DFT results

crystal  space group  method  remark  E_mix (ref. VIr and WIr, both Cmmm) [meV/atom]
VW3Ir4  Imm2  BEEF-vdW  doubtful: the cell and its end members may not have kept one structure  16.81